Computed values

compound  space group  system  theory  remark  result  measured
(010)-oriented TiWNi$_{2}$Si$_{2}$ surface  P2$_{1}$/m  5.4 Å thick  HSE  -  DOS within ~0.2 eV of E$_{F}$ 0.346 states/eV per atom  -
(110)-oriented HfCrRuAl surface  F$\bar{4}$3m  6.6 Å thick  mBEEF  -  maximum local spin moment 3.648 μ_B  -
Co$_{2}$InAg$_{3}$Cu$_{4}$  Amm2  -  GGA-PBEsol  -  DOS within ~0.4 eV of E$_{F}$ 0.694 states/eV per atom; spin polarization near the Fermi level -52.15 %; maximum local spin moment 1.538 μ_B  -
(100)-oriented LaAg$_{2}$Al$_{2}$ surface  P4/nmm  8.8 Å thick  r2SCAN+D3(BJ)-ATM  -  work function φ 3.8 eV  -
wurtzite beryllium monoxide  P6$_{3}$mc  indium-for-beryllium substitution (In$_\text{Be}$), 1 of 18 replaced  DD-PBE0  -  calculated maximum bandgap in the neighbourhood of the Fermi energy 5.095 eV; calculated HOMO-LUMO gap 1.960 eV; total magnetization of the cell 0.989 μ_B; maximum local spin moment 0.348 μ_B  undoped BeO (P63mc): band gap 10.4 eV
Ti$_{4}$GaC$_{2}$As  P$\bar{6}$m2  -  HSE  -  DOS within ~0.4 eV of E$_{F}$ 0.370 states/eV per atom  -
Mn3Sb2  R-3m  -  r²SCAN  doubtful  volume per atom 20 Å3/atom  -
(110)-oriented Ti$_{3}$Cu surface  P4/mmm  6.1 Å thick  DFT-LDA  -  work function φ 3.9 eV  -
(001)-oriented ZrPdIn$_{2}$ surface  Cmcm  10.4 Å thick  r²SCAN  -  DOS within ~0.2 eV of E$_{F}$ 0.590 states/eV per atom  -
Mo4S7Te  P3m1  Fe substituting for Mo (site 4 of 4), 1 in 12  r2SCAN+rVV10  -  ΔE$_{sub}$ 2.3 eV  -
CoGa2Al6  Immm  (001) surface, 12.4 Å film  DFT-LDA  -  DOS within ~0.2 eV of E$_{F}$ 0.421 states/eV per atom  -
Nb$_{2}$CoPt  P4/mmm  neutral cobalt-site vacancy (V$_\text{Co}$), supercell size: 32 atoms  GGA-PBEsol  -  average nearest-neighbor outward relaxation at the defect site 0.006 angstrom; maximum host-atom displacement 0.027 angstrom  -